According to r2SCAN+rVV10, polar orthorhombic (Pca21) HfO2 with Sr on 3.12% of the cation sites and compensating vacancies on 1.56% of the O sites (-1% biaxially strained (111) film, disorder represented by a single Hf31SrO63 SQS, concerted polarization flip along the tetragonal pathway) (remark: the tetragonal structure is distorted) has a mean travel of the anions relative to the cations of 0.549 Å and an effective charge of an anion over its travel of -1.95 e.

At the r2SCAN+rVV10 level, polar Pca2₁ HfO2 with cation-site fractions of 3.12% Al and 3.12% Nb (all stresses relaxed to zero, one SQS model Hf30AlNbO64, homogeneous (not domain-wall) switching with polar and spacer layers swapped) shows a mean travel of the anions relative to the cations of 0.546 Å and an effective charge of an anion over its travel of -1.95 e.

According to r2SCAN+rVV10, polar o-phase ZrO2 with Ce replacing 12.5% of the cations plane by plane, in adjacent cation planes normal to its b axis (zero stress, Zr28Ce4O64 supercell, homogeneous switching with the polar and spacer layers exchanging roles) has a mean travel of the anions relative to the cations of 0.512 Å and an effective charge of an anion over its travel of -1.96 e.

According to r2SCAN+rVV10, polar orthorhombic (Pca21) Hf0.5Zr0.5O2 with Sc on 6.25% of the cation sites and compensating vacancies on 1.56% of the O sites ((001) epitaxial film, biaxial strain of -2%, alloy modelled by one Hf15Zr15Sc2O63 SQS, spatially uniform switching where the spacer layers turn polar and the polar layers turn into spacers) has a mean travel of the anions relative to the cations of 0.565 Å and an effective charge of an anion over its travel of -2.04 e.